Computed values

With HSE, we obtain for a Ga vacancy near the interface of Al2O3 on In0.5Ga0.5As(110) (1.0 Å into the In0.5Ga0.5As from interface 1, the upper (110) face of In0.5Ga0.5As against Al2O3, at a site bonded to 3 As + 1 O) (remark: one site in one model; one charge is only metastable; the defect moves or rebonds away from this site; includes a wider rearrangement of the stack; not converged with the cell's size; this method missed its lab check) a (+1/0) charge transition level above the VBM of In₀.₅Ga₀.₅As of 0.60 eV, a depth of the (+1/0) level below the In₀.₅Ga₀.₅As conduction band minimum of -0.08 eV, a (+1/0) charge transition level above the VBM of amorphous Al₂O₃ of 4.70 eV and a thermodynamic transition level (+1/0), energy below the conduction band minimum of amorphous Al₂O₃ of 0.74 eV.